Calculated properties

Q: What does r2SCAN+rVV10 give for the reaction GeH4(g) → GeH3* + H* (dissociative adsorption) at facing atoms of two dimer rows (bare Si and bare Si) on unpassivated, adsorbate-free Si(001) surface, 2×1 (2.36 nm² simulation cell)?
A: The zero-point correction to the activation barrier (from the adsorbed state) is -0.01 eV, the zero-point correction to the transition-state energy (relative to the separated reactants) is 0.03 eV and the zero-point correction to the adsorption energy before reaction is 0.03 eV.

Task: estimate the r2SCAN+rVV10 result for the etch step (*O)2SiF2 + HF(g) + HF(g) → (*O)SiF3 + *OH + HF(g) (HF breaking the Si-O back bond, with a second HF as the proton's relay; once the site has reacted with 1 HF) on α-cristobalite SiO2(101) with 4.9 single silanols per nm² (1.63 nm² cell).
Answer: zero-point correction to the activation barrier (from the adsorbed state) -0.08 eV, zero-point correction to the transition-state energy (relative to the separated reactants) 0.09 eV, zero-point correction to the co-adsorption energy of both molecules before reaction 0.17 eV and zero-point correction to the reaction energy (from the separated reactants to the separated products) 0.10 eV